Computed values

fcc platinum(100)/tetragonal barium tungstate (001) stack
functional: r²SCAN+rVV10 with HSE06 band edges
remark: this method failed a lab check: a barrier's change between two metals on one substrate
φBn: 2.37 eV
φBp: 3.85 eV

hexagonal Pt2Ge(10-10)/rhombohedral barium hexafluoronickelate(IV) (10-10) stack
functional: r²SCAN+rVV10 with HSE06 band edges
remark: this method failed a lab check: a barrier's change between two metals on one substrate
φBn: 0.49 eV
φBp: 3.49 eV

erbium monosilicide–silicon(111) interface, with Te segregation
functional: r²SCAN with HSE06 band edges
remark: this method failed its lab check; 4f levels left out
φBn: 0.61 eV
φBp: 0.50 eV

P63/mmc La(0001) on Cmc21 Si2N2O(010)
functional: r²SCAN+rVV10 with HSE06 band edges
remark: this method failed a lab check: a barrier's change between two metals on one substrate
φBn: 3.01 eV
φBp: 3.65 eV

vanadium nitride–SiGe(110) interface
functional: r²SCAN with HSE06 band edges
remark: this method failed its lab check
φBn: 0.96 eV
φBp: 0.08 eV

Y3Au2–InGaP2(001) interface
functional: r²SCAN with HSE06 band edges
remark: this method failed its lab check
φBn: 0.30 eV
φBp: 1.44 eV

P-3m1 Ti2O(01-11) on Pnma CaTiO3(001)
functional: r²SCAN+rVV10 with HSE06 band edges
remark: this method failed a lab check: a barrier's change between two metals on one substrate
φBn: 0.10 eV
φBp: 3.83 eV

Hf3Ge2–c-BN(001) interface
functional: r²SCAN with HSE06 band edges
remark: this method failed its lab check
φBn: 2.68 eV
φBp: 3.10 eV

Y5Si3–silicon(001) interface, with B segregation
functional: r²SCAN with HSE06 band edges
remark: this method failed its lab check
φBn: 0.08 eV
φBp: 1.04 eV

Er3Si5–aluminum antimonide (110) interface
functional: r²SCAN with HSE06 band edges
remark: this method failed a lab check: a barrier's change between two contacts on one III–V crystal; this method failed a lab check: a barrier's change between two nitrides or other such compounds on Si or Ge; 4f levels left out
φBn: 0.88 eV
φBp: 0.69 eV

hafnium digermanide–zinc selenide (110) interface
functional: r²SCAN with HSE06 band edges
remark: this method failed a lab check: a barrier's change between two contacts on one III–V crystal; this method failed a lab check: a barrier's change between two nitrides or other such compounds on Si or Ge
φBn: 0.87 eV
φBp: 1.43 eV

γ′-Cu3Al(001)/trigonal GST(0001) stack
functional: r²SCAN+rVV10 with HSE06 band edges
remark: this method failed a lab check: a barrier's change between two metals on one substrate
φBn: 0.03 eV
φBp: 0.30 eV

titanium monoantimonide–6H-SiC(0001) interface
functional: r²SCAN with HSE06 band edges
remark: this method failed its lab check
φBn: 0.62 eV
φBp: 2.29 eV

Mg2La–aluminum nitride (000-1) interface
functional: r²SCAN with HSE06 band edges
remark: this method failed its lab check
φBn: 1.79 eV
φBp: 3.81 eV

a-Ta0.8Al0.2O2.3/gallium nitride interface
functional: r²SCAN with hybrid band edges
remark: a learned potential made the glass; this method failed a lab check: barrier for electrons
conduction-band offset ΔEc (insulator relative to the semiconductor): 1.439 eV

scandium–aluminum antimonide (001) interface
functional: r²SCAN with HSE06 band edges
remark: this method failed a lab check: a barrier's change between two contacts on one III–V crystal; this method failed a lab check: a barrier's change between two nitrides or other such compounds on Si or Ge
φBn: 0.55 eV
φBp: 1.02 eV

cobalt disilicide–silicon(110) interface, with Te segregation
functional: r²SCAN with HSE06 band edges
remark: this method failed its lab check
φBn: 0.18 eV
φBp: 0.94 eV

orthorhombic LaRh(010)/cuprite cuprous oxide (110) stack
functional: r²SCAN+rVV10 with HSE06 band edges
remark: this method failed a lab check: a barrier's change between two metals on one substrate
φBn: 0.56 eV
φBp: 1.39 eV

YIr2–6H-SiC(000-1) interface
functional: r²SCAN with HSE06 band edges
remark: this method failed its lab check
φBn: 0.96 eV
φBp: 1.94 eV

La3Se4 on CdSe(0001)
functional: r²SCAN with HSE06 band edges
remark: this method failed its lab check
φBn: -0.34 eV
φBp: 1.75 eV

Im-3m Nb(100) on Pnma Ba3GeO(010)
functional: r²SCAN+rVV10 with HSE06 band edges
remark: this method failed a lab check: a barrier's change between two metals on one substrate
φBn: 0.46 eV
φBp: 0.12 eV

amorphous Si1O1.22N0.52 on InAlAs2
functional: r²SCAN with hybrid band edges
remark: a learned potential made the glass; this method failed its lab check
conduction-band offset ΔEc (insulator relative to the semiconductor): 2.611 eV
valence-band offset ΔEv (barrier for holes): 2.604 eV

1L-arsenene contacted by aluminum(110)
functional: r²SCAN+rVV10 with HSE06 band edges
remark: this method failed a lab check: a barrier's change between two contacts, against spectra
φBn: 0.623 eV
φBp: 1.482 eV

Y3Ge5 on AlN(0001)
functional: r²SCAN with HSE06 band edges
remark: this method failed its lab check
φBn: 1.97 eV
φBp: 3.64 eV

tetragonal ditantalum boride (101)/tetragonal scandium vanadate (101) stack
functional: r²SCAN+rVV10 with HSE06 band edges
remark: this method failed a lab check: a barrier's change between two metals on one substrate
φBn: 0.38 eV
φBp: 3.76 eV

pyrite-type palladium diarsenide (110)/monoclinic magnesium metagermanate (010) stack
functional: r²SCAN+rVV10 with HSE06 band edges
remark: this method failed a lab check: a barrier's change between two metals on one substrate
φBn: 0.85 eV
φBp: 3.74 eV

hexagonal vanadium aluminum carbide (0001)/PbFCl-type lanthanum fluorosulfide (001) stack
functional: r²SCAN+rVV10 with HSE06 band edges
remark: this method failed a lab check: a barrier's change between two metals on one substrate
φBn: -0.14 eV
φBp: 2.50 eV

cubic trimolybdenum silicide (111)/hexagonal scandium oxysulfide (0001) stack
functional: r²SCAN+rVV10 with HSE06 band edges
remark: this method failed a lab check: a barrier's change between two metals on one substrate
φBn: 0.89 eV
φBp: 2.35 eV

Cr on Ge(111)
functional: r²SCAN with HSE06 band edges
φBn: 0.56 eV
φBp: 0.10 eV

AuPb3–SiGe(001) interface
functional: r²SCAN with HSE06 band edges
remark: this method failed its lab check
φBn: 0.83 eV
φBp: 0.21 eV

a-Sc0.9Ca0.1O1.45/gallium nitride interface
functional: r²SCAN with hybrid band edges
remark: a learned potential made the glass; this method failed a lab check: barrier for electrons
conduction-band offset ΔEc (insulator relative to the semiconductor): 1.965 eV

NbIr3–CdZnTe2(001) interface
functional: r²SCAN with HSE06 band edges
remark: this method failed its lab check
φBn: 0.77 eV
φBp: 0.70 eV